First-principles data

* Gd$_6$GeSe$_2$Te$_3$ (space group #12): HISS (remark: not the ground state) net moment 3.63 μB/atom
* strontium ruthenium iron sulfide (Sr$_2$RuFeS$_6$) (space group #12): DFT (r2SCAN) net moment 0.64 μB/atom
* Ti-Fe-Co compound Ti$_2$FeCo (space group #123), cell parameters taken from Ti$_2$FeIr: rSCAN (remark: doubtful) net moment 0.31 μB/atom
* barium chromium sulfide (BaCrS$_2$) (space group #129), +−+− spin arrangement: AM05 net moment 0.00 μB/atom